Simulation summary

Rb2CdTiO4 (#82) by DFT-HSE06 => theoretical electronic band gap 4.52 eV
Nb8Au (#139), -1% biaxial strain in the (001) plane by DFT-r2SCAN => theoretical electronic band gap 0.00 eV
NbMoSe4 (#164), -1% uniaxial strain along [11-20] by r2SCAN+D3(BJ) => theoretical electronic band gap 0.00 eV
Pb2LiCuS2F2 (#115), -3.6% biaxial strain in the (001) plane by DFT-HSE06 => theoretical electronic band gap 2.04 eV
CaCu2O3 (#65) by PBEsol+DMFT => theoretical electronic band gap 1.11 eV
BaCu2TiS4 (I222) by evGW@r2SCAN => theoretical electronic band gap 2.40 eV
Ti6Nb3FeRu2 (#65), -4.5% uniaxial strain along [100], other dimensions held by r2SCAN+SOC => theoretical electronic band gap 0.00 eV
NaInS2 (I-42d) by DFT-HSE06 => theoretical electronic band gap 3.12 eV [expt.: NaInS2 (R-3m): band gap = 2.3 eV]
BeZnTe2 (#33) by HSEsol => theoretical electronic band gap 2.66 eV
Ti3NbSi2 (#42) by DFT-PBEsol => theoretical electronic band gap 0.00 eV
Cr4Ru (#87), -3% biaxial strain in the (100) plane by DFT-PBEsol => theoretical electronic band gap 0.00 eV
Mn2Pd5Si (Pbam) by vdW-DF2 (remark: not the ground state) => theoretical electronic band gap 0.00 eV